First-principles data

Si₃N₄ (amorphous, 4.3 F and 4.3 NH per nm² of surface), inhibitor layer of butanethiol (bound by BuSH → C4H9S* + H*, opening a bond of the surface), 1.16 nm² supercell, coverage of 0.9 molecules/nm² by r2SCAN+rVV10 (remark: one patch of a glass that a learned potential made; sensitive to the site; the slab has a lower form; this layer may not form) => average sulfur–silicon distance for the bonds that attach the adsorbate to the surface 2.10 Å, mean charge of a molecule's largest adsorbed fragment from Bader analysis -0.69 e, change in the surface-normal dipole moment per cell compared with the uninhibited surface, positive if its positive end is on the vacuum side 0.21 e Å